DFT results

Within harmonic transition-state theory on r²SCAN+rVV10//rev-vdW-DF2, the reaction cyclo[CCCH(O)CHCHCH]* → CHCHCHCCCHO* on Rh(211) (remark: the same calculation in rev-vdW-DF2 missed its lab check on barriers; the slab's lower magnetic state isn't used) is found to have a log10 of the forward rate constant in s⁻¹ (200 °C) of 4.0, a log10 of the forward rate constant in s⁻¹ (300 °C) of 5.8, a log10 of the forward rate constant in s⁻¹ (400 °C) of 7.0 and a log10 of the backward rate constant in s⁻¹ (300 °C) of 2.9. BBB* dissociation to B2* + B* at the (321) surface of molybdenum was studied in harmonic transition-state theory on rev-vdW-DF2 (remark: this method missed its lab check on barriers), where its log10 of the forward rate constant in s⁻¹ (200 °C) equals 0.7, its log10 of the forward rate constant in s⁻¹ (300 °C) equals 2.9, its log10 of the forward rate constant in s⁻¹ (400 °C) equals 4.5 and its log10 of the backward rate constant in s⁻¹ (300 °C, per site at unit coverages) equals 7.4. CH3CNHCH* dissociation to CH3CNHC* + H* at the (0001) surface of ruthenium was studied in harmonic transition-state theory on optB88-vdW//rev-vdW-DF2 (remark: the same calculation in rev-vdW-DF2 missed its lab check on barriers), where its log10 of the forward rate constant in s⁻¹ (200 °C) equals 8.1, its log10 of the forward rate constant in s⁻¹ (300 °C) equals 9.0, its log10 of the forward rate constant in s⁻¹ (400 °C) equals 9.6 and its log10 of the backward rate constant in s⁻¹ (300 °C, per site at unit coverages) equals 7.1. Al(CH3)2Cl(a) → Al(CH3)2(a) + Cl(a) on Al3Sc(111)-Al/Sc was studied in harmonic transition-state theory on rev-vdW-DF2 (remark: this method missed its lab check on barriers; no saddle, as the path falls straight to the products), where its log10 of the forward rate constant in s⁻¹ (200 °C) equals 11.2, its log10 of the forward rate constant in s⁻¹ (300 °C) equals 11.4, its log10 of the forward rate constant in s⁻¹ (400 °C) equals 11.5, its log10 of the backward rate constant in s⁻¹ (300 °C, per site at unit coverages) equals 10.0 and its log10 of the reaction probability per collision from the gas (300 °C) equals 0.0. Within harmonic transition-state theory on RPBE//rev-vdW-DF2, the elementary step CH3CCH3* + * → CH3CCH2* + H* on Al3Ti(110) with Al termination is found to have a log10 of the forward rate constant in s⁻¹ (200 °C) of 0.2, a log10 of the forward rate constant in s⁻¹ (300 °C) of 2.5, a log10 of the forward rate constant in s⁻¹ (400 °C) of 4.0 and a log10 of the backward rate constant in s⁻¹ (300 °C, per site at unit coverages) of 5.0. the reaction SiHF* → SiF* + H* on Si-terminated C49-TiSi2(021) (axes a < c < b) was studied in harmonic transition-state theory on r²SCAN+rVV10//rev-vdW-DF2 (remark: the same calculation in rev-vdW-DF2 missed its lab check on barriers), where its log10 of the forward rate constant in s⁻¹ (200 °C) equals 10.1, its log10 of the forward rate constant in s⁻¹ (300 °C) equals 10.6, its log10 of the forward rate constant in s⁻¹ (400 °C) equals 11.0 and its log10 of the backward rate constant in s⁻¹ (300 °C, per site at unit coverages) equals 5.8. Within harmonic transition-state theory on optB88-vdW//rev-vdW-DF2, Ti(CH3)(NH2)Cl3(a) → Ti(CH3)(NH)Cl3(a) + H(a) on TiN(100)-N/Ti (remark: the same calculation in rev-vdW-DF2 missed its lab check on barriers) is found to have a log10 of the forward rate constant in s⁻¹ (200 °C) of -0.6, a log10 of the forward rate constant in s⁻¹ (300 °C) of 1.7, a log10 of the forward rate constant in s⁻¹ (400 °C) of 3.4 and a log10 of the backward rate constant in s⁻¹ (300 °C, per site at unit coverages) of 6.9. Within harmonic transition-state theory on r²SCAN+rVV10//rev-vdW-DF2, the reaction Al(N(CH3)2)(CH3)* → Al(CH3)* + N(CH3)2* on W(110) (remark: the same calculation in rev-vdW-DF2 missed its lab check on barriers) is found to have a log10 of the forward rate constant in s⁻¹ (200 °C) of 9.3, a log10 of the forward rate constant in s⁻¹ (300 °C) of 9.9, a log10 of the forward rate constant in s⁻¹ (400 °C) of 10.3 and a log10 of the backward rate constant in s⁻¹ (300 °C, per site at unit coverages) of 6.9. the reaction Al(dmap)Cl* → Al(dmap)* + Cl* on Al/Ni-terminated NiAl(110) (dmap: 1-dimethylamino-2-propoxide) was studied in harmonic transition-state theory on RPBE//rev-vdW-DF2, where its log10 of the forward rate constant in s⁻¹ (200 °C) equals 5.8, its log10 of the forward rate constant in s⁻¹ (300 °C) equals 7.0 and its log10 of the forward rate constant in s⁻¹ (400 °C) equals 7.9. the reaction Si2H6* → 2 SiH3* on Si-terminated CoSi2(111) precovered with 1.8 PF3 per nm² (1.12 nm² cell) was studied in harmonic transition-state theory on rev-vdW-DF2 (remark: this method missed its lab check on clean surfaces' barriers), where its log10 of the forward rate constant in s⁻¹ (200 °C) equals 2.3, its log10 of the forward rate constant in s⁻¹ (300 °C) equals 3.8, its log10 of the forward rate constant in s⁻¹ (400 °C) equals 4.8, its log10 of the backward rate constant in s⁻¹ (300 °C, per site at unit coverages) equals -6.6 and its log10 of the reaction probability per collision from the gas (300 °C, if the layer doesn't block it) equals -7.8. Within harmonic transition-state theory on r²SCAN+rVV10//rev-vdW-DF2, the reaction CHC(CF3)O* → CHC(CF2)O* + F* on Cu(111) (remark: the same calculation in rev-vdW-DF2 missed its lab check on barriers) is found to have a log10 of the forward rate constant in s⁻¹ (200 °C) of 3.8, a log10 of the forward rate constant in s⁻¹ (300 °C) of 5.4, a log10 of the forward rate constant in s⁻¹ (400 °C) of 6.5 and a log10 of the backward rate constant in s⁻¹ (300 °C, per site at unit coverages) of 10.5. Within harmonic transition-state theory on r²SCAN+rVV10//rev-vdW-DF2, CH3* dissociation to CH2* + H* at the (111) surface of nickel (remark: the same calculation in rev-vdW-DF2 missed its lab check on barriers) is found to have a log10 of the forward rate constant in s⁻¹ (200 °C) of 6.5, a log10 of the forward rate constant in s⁻¹ (300 °C) of 7.7, a log10 of the forward rate constant in s⁻¹ (400 °C) of 8.6 and a log10 of the backward rate constant in s⁻¹ (300 °C, per site at unit coverages) of 8.1.